Relaxed structures from a DFT study of Fe on In's site at the P core of the 90° Shockley partial in InP (F-43m)

They can include metastable forms and reference structures, such as a clean host or a free molecule. Learned potentials proposed many of the starting structures, and made any amorphous part.

The defect in the dipole's cell (FeIn287P288, charge -1, net moment 4 μB), relaxed in r2SCAN:
576
Lattice="20.4103 -20.5032 0.021 22.9027 20.5032 -0.0398 0 0 16.707" pbc="T T T"
P 11.417 -10.673 0.023
P 21.139 -7.262 0.003
P 28.305 -7.263 0
In 8.951 -6.369 0.017
In 23.55 -6.396 0.001
In 30.703 -6.416 0.025
P 30.777 -3.858 0.015
P 37.682 -3.922 0.005
P 8.851 -3.813 0.015
P 23.701 -3.837 -0.004
In 3.96 -2.98 0.007
In 18.934 -2.985 -0.003
In 26.11 -2.955 -0.005
P 19.37 -0.451 -0.009
In 1.1 0.426 0.003
In 8.183 0.406 0.035
P 36.865 2.94 0.009
P 22.075 2.99 -0.012
In 39.275 3.849 -0.024
In 17.378 3.902 -0.006
In 24.495 3.863 -0.013
P 31.888 6.336 0.044
P 17.441 6.446 0.003
P 24.602 6.42 -0.007
In 34.303 7.242 0.001
In 19.833 7.283 -0.006
In 27.026 7.262 0.001
P 12.646 9.793 -0.014
P 19.84 9.835 0.002
P 27.054 9.825 -0.006
In 15.038 10.633 0.031
In 22.236 10.694 -0.01
In 29.476 10.678 0.009
P 29.441 13.243 -0.014
P 22.18 13.252 -0.015
In 17.383 14.035 -0.002
In 24.585 14.104 -0.021
In 19.627 17.497 -0.029
P 3.527 -0.442 0.067
P 15 13.18 0.088
In 14.548 0.593 0.195
In 31.892 3.742 0.162
In 33.163 -3.013 0.302
P 33.822 -0.544 1.009
In 12.057 0.595 1.461
P 35.947 -0.613 1.748
P 12.754 -3.719 1.929
In 12.673 -6.299 2.03
P 30.255 -0.492 2.014
In 25.406 0.441 1.99
In 40.834 0.446 2.043
P 11.426 3.038 2.012
In 6.753 3.896 2.032
In 13.787 3.943 2.046
In 9.064 7.283 2.029
In 23.218 17.511 2.05
P 22.832 20.057 2.047
P 17.619 -17.507 2.091
In 20.028 -16.649 2.096
P 19.911 -14.094 2.093
P 27.081 -14.06 2.066
In 15.019 -13.276 2.099
In 22.317 -13.24 2.091
P 15.035 -10.692 2.094
P 22.287 -10.683 2.088
P 29.447 -10.679 2.076
In 31.856 -9.893 2.087
In 10.216 -9.768 2.117
In 17.461 -9.827 2.095
In 24.687 -9.817 2.088
P 31.841 -7.358 2.093
P 17.518 -7.259 2.099
P 24.727 -7.262 2.085
P 10.232 -7.179 2.103
In 19.946 -6.404 2.092
In 27.129 -6.41 2.084
P 27.244 -3.856 2.074
P 5.22 -3.818 2.107
P 20.103 -3.843 2.096
In 36.485 -3.121 2.099
In 22.53 -2.966 2.08
In 29.632 -2.979 2.097
In 7.644 -2.915 2.141
In 15.282 -2.927 2.058
P 15.91 -0.44 2.117
P 22.958 -0.426 2.057
In 4.778 0.429 2.132
In 18.284 0.426 2.107
P 4.39 2.976 2.071
P 18.509 2.984 2.082
P 25.715 2.992 2.06
In 35.471 3.691 2.089
In 28.177 3.816 2.069
In 20.903 3.854 2.082
P 35.505 6.301 2.07
P 21.006 6.412 2.084
P 28.248 6.388 2.08
P 13.84 6.477 2.081
In 30.688 7.224 2.133
In 16.244 7.267 2.092
In 23.408 7.279 2.083
P 16.242 9.813 2.115
P 23.436 9.84 2.082
P 30.709 9.812 2.097
In 18.633 10.665 2.092
In 25.849 10.696 2.081
P 18.58 13.217 2.093
P 25.81 13.259 2.072
In 20.965 14.089 2.076
In 28.228 14.124 2.077
P 20.831 16.644 2.059
In 34.217 -6.521 2.219
P 33.04 2.711 2.235
P 7.234 -0.377 2.253
P 34.146 -3.99 2.401
Fe 32.367 0.408 2.692
P 12.321 -0.419 3.854
In 28.91 0.41 3.99
In 37.051 0.423 3.972
In 11.644 -2.884 4.088
P 26.495 -0.436 4.112
P 39.548 -0.433 4.058
P 14.924 2.974 4.12
P 36.838 2.97 4.142
P 7.875 3.104 4.142
In 39.273 3.833 4.13
In 10.265 3.939 4.111
P 10.256 6.481 4.119
P 24.433 16.648 4.143
In 19.624 17.533 4.132
P 21.225 -17.519 4.182
In 23.625 -16.66 4.184
P 16.274 -14.107 4.18
P 23.506 -14.106 4.179
In 18.692 -13.249 4.179
In 25.901 -13.248 4.172
P 11.421 -10.687 4.195
P 18.677 -10.688 4.178
P 25.856 -10.696 4.174
In 28.253 -9.863 4.169
In 13.832 -9.772 4.172
In 21.091 -9.83 4.176
P 21.144 -7.271 4.174
P 28.255 -7.323 4.174
P 13.861 -7.185 4.151
In 30.665 -6.568 4.186
In 16.312 -6.366 4.183
In 23.55 -6.398 4.17
In 9.031 -6.239 4.194
P 30.65 -4.051 4.158
P 37.691 -3.897 4.195
P 16.434 -3.802 4.19
P 23.698 -3.843 4.165
P 9.065 -3.631 4.199
In 3.935 -2.991 4.185
In 18.903 -2.964 4.178
In 26.106 -2.976 4.154
P 3.533 -0.448 4.176
P 19.369 -0.433 4.234
In 1.127 0.432 4.152
In 14.719 0.401 4.193
In 21.803 0.436 4.175
P 29.366 2.942 4.175
P 22.092 2.989 4.164
In 17.313 3.833 4.162
In 24.513 3.854 4.151
P 31.889 6.307 4.23
P 17.408 6.392 4.179
P 24.619 6.419 4.164
In 34.305 7.223 4.158
In 12.653 7.292 4.168
In 19.804 7.251 4.172
In 27.042 7.275 4.164
P 12.639 9.83 4.174
P 19.826 9.807 4.176
P 27.081 9.847 4.164
In 15.046 10.625 4.21
In 22.222 10.678 4.17
In 29.506 10.726 4.174
P 22.171 13.236 4.163
P 29.51 13.31 4.159
In 17.384 14.053 4.184
In 24.573 14.093 4.158
In 31.883 3.7 4.281
P 15.018 13.163 4.261
In 8.358 0.585 4.382
In 32.917 -3.033 4.456
P 32.247 -0.541 4.974
In 10.845 0.587 5.651
P 30.205 -0.616 5.941
P 36.132 -0.499 6.139
In 40.805 0.432 6.146
In 29.603 -3.103 6.231
In 25.393 0.454 6.227
P 11.431 3.037 6.175
P 25.699 3.002 6.25
In 20.894 3.84 6.248
In 28.144 3.844 6.233
In 13.821 3.858 6.222
P 13.834 6.415 6.238
In 9.066 7.279 6.22
P 25.801 13.241 6.244
In 20.965 14.096 6.248
In 28.217 14.102 6.241
P 20.825 16.655 6.223
In 23.214 17.523 6.227
P 22.84 20.073 6.195
P 17.595 -17.517 6.262
In 20.012 -16.663 6.267
P 19.901 -14.104 6.27
P 27.081 -14.066 6.274
In 22.309 -13.25 6.268
In 15.066 -13.228 6.268
P 15.052 -10.659 6.256
P 22.279 -10.691 6.267
P 29.449 -10.678 6.26
In 31.853 -9.869 6.287
In 10.218 -9.773 6.28
In 17.478 -9.815 6.264
In 24.678 -9.825 6.259
P 17.532 -7.255 6.256
P 24.712 -7.272 6.262
P 31.842 -7.331 6.297
P 10.232 -7.183 6.279
In 19.957 -6.402 6.26
In 27.115 -6.437 6.262
In 12.671 -6.302 6.263
P 27.205 -3.886 6.257
P 5.199 -3.847 6.264
P 20.112 -3.847 6.254
P 12.742 -3.716 6.269
In 22.538 -2.973 6.254
In 36.494 -3.045 6.271
In 7.611 -2.922 6.265
In 15.25 -2.912 6.3
P 6.989 -0.434 6.316
P 22.976 -0.437 6.255
In 4.619 0.423 6.298
In 18.127 0.432 6.307
P 4.38 2.982 6.259
P 18.486 2.979 6.255
In 35.629 3.828 6.276
In 6.754 3.887 6.258
P 21.001 6.402 6.258
P 28.239 6.407 6.259
P 35.554 6.395 6.253
In 16.228 7.25 6.269
In 30.678 7.24 6.29
In 23.407 7.266 6.25
P 16.238 9.799 6.295
P 23.433 9.827 6.255
P 30.706 9.823 6.265
In 18.631 10.652 6.264
In 25.846 10.68 6.252
P 18.586 13.204 6.263
In 34.226 -6.499 6.358
P 15.664 -0.375 6.417
P 33.218 2.921 6.426
P 34.166 -3.956 6.458
In 33.814 0.42 6.758
P 10.573 -0.436 8.029
In 29.154 0.425 8.169
In 37.35 0.407 8.173
In 25.893 -13.201 8.347
P 25.872 -10.652 8.349
In 28.276 -9.816 8.345
P 13.895 -7.231 8.328
In 16.336 -6.395 8.35
P 37.683 -3.927 8.349
P 16.488 -3.841 8.345
P 23.701 -3.835 8.347
In 18.935 -2.984 8.348
In 26.111 -2.956 8.337
In 11.271 -2.905 8.261
P 19.375 -0.451 8.342
P 39.739 -0.452 8.284
P 26.655 -0.43 8.258
In 21.784 0.44 8.322
P 7.932 2.981 8.323
P 22.078 2.99 8.34
P 29.397 2.972 8.309
P 15.003 3.107 8.335
In 10.293 3.894 8.275
In 17.379 3.903 8.348
In 24.498 3.861 8.335
In 39.287 3.852 8.326
P 10.254 6.442 8.301
P 24.604 6.418 8.345
In 34.308 7.245 8.344
In 12.655 7.252 8.325
In 19.833 7.284 8.348
In 27.028 7.26 8.349
P 12.645 9.794 8.338
P 27.055 9.823 8.346
In 22.236 10.694 8.344
P 29.441 13.24 8.337
P 22.179 13.252 8.338
In 17.384 14.03 8.348
In 24.584 14.104 8.332
P 24.449 16.661 8.315
In 19.628 17.495 8.321
P 21.214 -17.522 8.358
In 23.611 -16.659 8.362
P 16.279 -14.091 8.362
P 23.509 -14.099 8.357
In 18.698 -13.238 8.361
P 11.418 -10.671 8.376
P 18.675 -10.676 8.358
In 13.842 -9.802 8.352
In 21.09 -9.822 8.355
P 21.14 -7.261 8.355
P 28.302 -7.263 8.353
In 8.951 -6.369 8.369
In 23.55 -6.396 8.352
In 30.702 -6.425 8.375
P 30.779 -3.862 8.363
P 8.851 -3.813 8.368
In 3.959 -2.98 8.36
P 3.526 -0.442 8.421
In 1.099 0.426 8.357
In 8.183 0.406 8.389
P 36.876 2.94 8.35
P 17.441 6.447 8.357
P 31.887 6.352 8.39
P 19.839 9.835 8.356
In 15.036 10.639 8.381
In 29.478 10.674 8.356
P 14.995 13.187 8.432
In 14.549 0.594 8.549
In 31.875 3.768 8.457
In 33.183 -3.081 8.635
P 33.921 -0.611 9.236
In 12.057 0.595 9.815
P 35.99 -0.627 10.093
P 12.755 -3.719 10.282
In 25.4 0.444 10.339
P 17.62 -17.507 10.446
In 20.03 -16.65 10.45
P 19.911 -14.095 10.447
P 27.081 -14.061 10.42
In 22.317 -13.241 10.445
P 15.036 -10.688 10.447
P 22.285 -10.684 10.441
P 29.447 -10.679 10.429
In 31.857 -9.896 10.441
In 17.463 -9.825 10.448
In 24.685 -9.82 10.441
P 31.842 -7.359 10.446
P 24.722 -7.265 10.439
In 19.946 -6.403 10.445
In 27.122 -6.418 10.438
In 12.674 -6.298 10.383
P 27.229 -3.861 10.428
P 20.103 -3.843 10.449
In 22.53 -2.966 10.431
In 29.627 -3.034 10.448
In 15.284 -2.927 10.412
P 30.049 -0.494 10.359
P 22.956 -0.426 10.41
In 40.836 0.447 10.399
P 4.389 2.976 10.425
P 11.426 3.039 10.365
P 18.511 2.984 10.435
P 25.715 2.993 10.414
In 35.538 3.716 10.437
In 28.174 3.818 10.424
In 6.753 3.895 10.385
In 13.788 3.943 10.399
In 20.905 3.853 10.435
P 35.507 6.316 10.424
P 21.007 6.411 10.438
P 28.247 6.388 10.434
P 13.84 6.478 10.434
In 9.064 7.282 10.382
In 16.243 7.27 10.445
In 23.41 7.278 10.436
P 23.437 9.839 10.435
P 30.708 9.816 10.449
In 18.632 10.666 10.446
In 25.85 10.694 10.434
P 18.578 13.217 10.447
P 25.81 13.257 10.425
In 20.964 14.088 10.429
In 28.228 14.122 10.429
P 20.829 16.643 10.412
In 23.217 17.51 10.404
P 22.833 20.057 10.403
In 15.027 -13.269 10.453
In 10.216 -9.767 10.469
P 17.519 -7.257 10.452
P 10.232 -7.178 10.456
P 5.22 -3.819 10.46
In 36.505 -3.138 10.454
In 7.644 -2.916 10.494
P 15.913 -0.44 10.47
In 4.777 0.429 10.486
In 18.288 0.425 10.459
In 30.682 7.231 10.483
P 16.239 9.817 10.466
In 34.222 -6.533 10.575
P 7.233 -0.377 10.607
P 33.032 2.881 10.607
P 34.158 -3.998 10.761
In 32.357 0.407 11.006
P 12.322 -0.419 12.207
In 11.645 -2.884 12.441
P 39.547 -0.437 12.415
In 28.839 0.425 12.4
In 37.057 0.423 12.357
P 21.224 -17.52 12.537
In 23.625 -16.661 12.538
P 16.273 -14.107 12.535
P 23.505 -14.107 12.533
In 25.9 -13.251 12.526
In 18.693 -13.249 12.534
P 11.421 -10.682 12.549
P 18.676 -10.688 12.531
P 25.853 -10.699 12.528
In 28.25 -9.869 12.523
In 13.833 -9.769 12.527
In 21.09 -9.831 12.53
P 21.141 -7.272 12.528
P 28.248 -7.328 12.528
P 13.862 -7.183 12.505
In 30.661 -6.586 12.542
In 16.313 -6.365 12.536
In 23.546 -6.401 12.525
In 9.031 -6.239 12.548
P 30.641 -4.065 12.522
P 16.435 -3.801 12.543
P 23.689 -3.845 12.519
In 3.935 -2.992 12.538
In 18.904 -2.964 12.531
In 26.096 -2.984 12.515
P 3.531 -0.449 12.53
P 26.45 -0.438 12.483
In 1.125 0.432 12.509
In 14.72 0.401 12.546
In 21.805 0.436 12.531
P 29.361 2.946 12.539
P 14.924 2.974 12.472
P 22.093 2.988 12.518
P 36.843 2.969 12.508
P 7.875 3.104 12.495
In 17.313 3.833 12.514
In 39.28 3.834 12.487
In 10.265 3.939 12.464
In 24.514 3.853 12.509
P 17.407 6.393 12.531
P 24.62 6.418 12.518
P 10.256 6.481 12.472
In 34.309 7.231 12.521
In 12.652 7.291 12.522
In 19.804 7.251 12.525
In 27.042 7.274 12.522
P 12.639 9.83 12.528
P 19.825 9.808 12.53
P 27.082 9.845 12.519
In 22.222 10.677 12.523
In 29.505 10.726 12.53
P 22.17 13.235 12.517
P 29.51 13.31 12.513
In 17.385 14.049 12.542
In 24.573 14.092 12.511
P 24.432 16.648 12.496
In 19.626 17.528 12.489
P 37.692 -3.899 12.56
P 9.065 -3.631 12.553
P 19.371 -0.433 12.588
P 31.881 6.344 12.598
In 15.046 10.623 12.566
P 15.017 13.162 12.622
In 8.359 0.585 12.735
In 31.857 3.761 12.7
In 32.927 -3.115 12.847
P 32.258 -0.63 13.489
In 10.846 0.587 14.004
P 30.181 -0.627 14.312
P 36.095 -0.501 14.503
In 40.799 0.431 14.509
P 11.431 3.037 14.528
P 17.593 -17.518 14.621
In 20.011 -16.664 14.623
P 19.9 -14.105 14.625
P 27.081 -14.066 14.628
In 22.308 -13.252 14.623
In 15.064 -13.228 14.625
P 15.052 -10.659 14.611
P 22.277 -10.693 14.621
P 29.449 -10.679 14.614
In 31.853 -9.871 14.642
In 10.218 -9.771 14.637
In 17.477 -9.816 14.618
In 24.676 -9.828 14.613
P 17.531 -7.256 14.61
P 24.708 -7.275 14.616
P 10.232 -7.182 14.633
In 19.955 -6.403 14.615
In 27.11 -6.445 14.619
In 12.672 -6.301 14.618
P 27.192 -3.893 14.615
P 5.2 -3.847 14.617
P 20.11 -3.848 14.609
P 12.743 -3.716 14.623
In 29.588 -3.12 14.599
In 22.535 -2.974 14.612
In 36.492 -3.043 14.634
In 7.612 -2.922 14.619
P 22.968 -0.437 14.618
In 25.383 0.456 14.612
P 4.38 2.982 14.612
P 18.486 2.979 14.607
P 25.698 3.003 14.609
In 20.893 3.84 14.601
In 28.144 3.841 14.612
In 35.625 3.829 14.643
In 6.755 3.886 14.611
In 13.822 3.858 14.576
P 13.834 6.415 14.592
P 21.001 6.402 14.61
P 28.238 6.406 14.619
P 35.552 6.396 14.612
In 16.229 7.248 14.622
In 9.066 7.278 14.574
In 23.406 7.266 14.604
P 16.238 9.797 14.65
P 23.433 9.827 14.608
P 30.703 9.83 14.626
In 18.631 10.652 14.619
In 25.846 10.68 14.606
P 18.586 13.204 14.621
P 25.801 13.241 14.597
In 20.966 14.096 14.602
In 28.217 14.102 14.595
P 20.826 16.655 14.581
In 23.214 17.523 14.582
P 22.836 20.073 14.551
P 31.841 -7.333 14.655
In 34.228 -6.509 14.727
In 15.251 -2.912 14.654
P 6.989 -0.434 14.669
In 4.62 0.423 14.652
In 18.127 0.432 14.66
In 30.672 7.251 14.67
P 15.664 -0.375 14.77
P 33.212 2.924 14.797
P 34.173 -3.967 14.859
In 33.811 0.439 15.251
P 10.573 -0.436 16.382
In 37.325 0.405 16.539
In 11.271 -2.904 16.614
P 39.722 -0.452 16.642
P 26.672 -0.435 16.623
In 29.189 0.405 16.614
In 10.293 3.894 16.628
P 21.214 -17.522 16.712
In 23.611 -16.659 16.716
P 16.277 -14.093 16.717
P 23.509 -14.099 16.711
In 18.696 -13.24 16.715
In 25.893 -13.201 16.7
P 18.674 -10.678 16.712
P 25.873 -10.652 16.703
In 13.841 -9.804 16.707
In 21.089 -9.823 16.71
In 28.277 -9.815 16.699
P 13.895 -7.232 16.682
In 16.335 -6.396 16.704
P 16.487 -3.842 16.699
In 21.777 0.44 16.683
P 7.932 2.981 16.677
P 29.405 2.961 16.671
P 15.002 3.107 16.688
P 10.254 6.441 16.655
In 12.655 7.251 16.679
P 24.451 16.661 16.669
